gas-phase ion-pair formation e⁻ + InMe2(NiPr2) → InMe2⁻ + NiPr2⁺ (rearranged) + e⁻
functional: ωB97M-V//ωB97X-D3(BJ)
remark: not checked against measurements
thermodynamic threshold (T = 0 K): 6.55 eV

ionizing electron–Fe(CO)$_3$(N$_2$) collision producing Fe(CO)$_3$ + N$_2$⁺ + 2e in the gas phase
functional: PBE0-D3(BJ)//ωB97X-D3(BJ)
remark: not checked against measurements
thermodynamic threshold (T = 0 K): 16.41 eV

gas-phase dissociative electron attachment e⁻ + TeH(NEtMe) → Te(NEtMe) + H⁻
functional: r2SCAN-D4//ωB97X-D3(BJ)
remark: not checked against measurements
thermodynamic threshold (T = 0 K): 1.73 eV

gas-phase dissociative ionization e⁻ + Fe(C4H6)(CO)2 → Fe(CO)2⁺ + 1,3-C4H6 + 2 e⁻, ligand: butadiene
functional: r2SCAN-D4//ωB97X-D3(BJ)
remark: not checked against measurements; a ground state's spin is unsure
thermodynamic threshold (T = 0 K): 9.27 eV

ion-pair production in the gas phase (e + InHFCl → InHF⁺ + Cl⁻ + e)
functional: r2SCAN-D4//ωB97X-D3(BJ)
remark: not checked against measurements
thermodynamic threshold (T = 0 K): 8.07 eV

the gas-phase dissociative electron attachment e⁻ + BBr3(py) → BBr3⁻ + pyridine, py: pyridine
functional: ωB97M-V//ωB97X-D3(BJ)
remark: not checked against measurements
thermodynamic threshold (T = 0 K): 0.45 eV

the gas-phase dissociative electron attachment e⁻ + MgClI → MgCl + I⁻
functional: r2SCAN-D4//ωB97X-D3(BJ)
remark: not checked against measurements
thermodynamic threshold (T = 0 K): 0.35 eV

gas-phase dissociative ionization e⁻ + BMe2(OEt) → BMe(OEt) + CH3⁺ + 2 e⁻
functional: CCSD(T)//ωB97X-D3(BJ)
remark: not checked against measurements
thermodynamic threshold (T = 0 K): 14.15 eV

CaCl(g) + e⁻ → Ca(g) + Cl⁻(g)
functional: PBE0-D3(BJ)//ωB97X-D3(BJ)
remark: not checked against measurements
thermodynamic threshold (T = 0 K): 0.77 eV

gas-phase ion-pair formation e⁻ + ZnEt(iBu) → Zn(iBu)⁺ + C2H5⁻ + e⁻
functional: B2GP-PLYP-D3(BJ)//ωB97X-D3(BJ)
remark: not checked against measurements
thermodynamic threshold (T = 0 K): 9.80 eV

gas-phase dissociative electron attachment e⁻ + SnEtCl → SnEt⁻ + Cl
functional: r2SCAN-D4//ωB97X-D3(BJ)
remark: not checked against measurements
thermodynamic threshold (T = 0 K): 2.92 eV

gas-phase dissociative ionization e⁻ + InMe(CF3) → In(CF3)⁺ + CH3 + 2 e⁻
functional: r2SCAN-D4//ωB97X-D3(BJ)
remark: not checked against measurements
thermodynamic threshold (T = 0 K): 8.86 eV

Fe(NO)$_2$⁻ + CO⁺ ion-pair channel of gas-phase Fe(CO)(NO)$_2$ under electron impact
functional: r2SCAN-D4//ωB97X-D3(BJ)
remark: not checked against measurements
thermodynamic threshold (T = 0 K): 14.38 eV

gas-phase dissociative ionization e⁻ + Y(SMe)3 → Y(SMe)2 + SMe⁺ + 2 e⁻
functional: B2GP-PLYP-D3(BJ)//ωB97X-D3(BJ)
remark: not checked against measurements
thermodynamic threshold (T = 0 K): 13.02 eV

dissociative ionization of gas-phase MoH$_2$F$_3$ by electron impact to give MoHF$_3$⁺ + H + 2e⁻
functional: B2GP-PLYP-D3(BJ)//ωB97X-D3(BJ)
remark: not checked against measurements
thermodynamic threshold (T = 0 K): 11.16 eV

H⁻ production by DEA to gas-phase NH$_2$ with NH as the neutral fragment
functional: B2GP-PLYP-D3(BJ)//ωB97X-D3(BJ)
remark: not checked against measurements
thermodynamic threshold (T = 0 K): 3.38 eV